Within PBEsol+U, BeZnTe2 [P-4m2] is found to have a calculated band gap of 1.77 eV. TeBr3 [Cm] (external pressure of 1 GPa) was studied in r²SCAN+D4, where its calculated band gap equals 2.33 eV.